Computed values

compound; space group; system; functional; remark; result
ZnRhIn2; P4/mmm; -; r²SCAN+rVV10+SOC; -; "electronic density of states near the Fermi level (within about 0.2 eV) 0.320 states/eV per atom; average v_F 7.325 10⁵ m/s"
SrCa2MgO4; Cmmm; -; r²SCAN; -; ε(0) 16
W2Mo2Ir3Pt; Cmm2; -; r²SCAN; -; "electron-phonon coupling constant λ 0.347; electron MFP at room temperature 9.438 nm"
CdZn3Hg2S5Se; Cm; -; Stillinger-Weber (force field); without LO-TO splitting; ω_max(Γ) 448 cm⁻¹
RuZn2Ge; P63/mmc; -; SevenNet-l3i5 (machine-learned potential); doubtful: it relaxed to a cell whose proportions differ from the given one's by over 8%; bulk modulus B 136 GPa
LaLuCu2O2Te2; P4mm; -; rSCAN; -; computed direct gap E_g,dir 1.663 eV
Se2S; C2; -; HSE06+D3; -; mean atomic volume 29 Å^3/atom
La6Al2CO; Fm-3m; -; AM05; doubtful: it includes the strain energy of another functional's geometry; ΔE_mix vs. Pm-3m La3AlC and Pm-3m La3AlO -35.87 meV per atom
CdMgPtSb; F-43m; -; PET-OMAD-S (machine-learned potential); without LO-TO splitting; ω_max(Γ) 196 cm⁻¹
AuCu2AsTe4; I-42m; -; MS-B86bl; doubtful: it includes the strain energy of another functional's geometry; ΔE_f 0.0 eV/atom
CaSnN2; I-42d; -; r²SCAN; -; minimum optical phonon frequency ω_min at the Γ point (imaginary modes negative) 154.4 cm⁻¹
B2NP; R3m; ε_biax = +4.5% in the (10-10) plane, all other strains zero; GW (G0W0 from HSE06); -; computed E_gap 1.2 eV
In4AlGaAs4Sb2; P1; -; HSE; -; computed direct gap E_g,dir 0.429 eV
Ti3VNiZn; Imm2; -; r²SCAN+rVV10; -; computed E_gap 0.0 eV
Cd5ZnS2Te4; P3m1; -; AM05; doubtful: the gap is so narrow that the bands may be inverted; m_h* (harmonic average over directions) 0.176 mₑ
LuGaB2O6; R-3; -; LDA; -; CBM effective mass 0.66 mₑ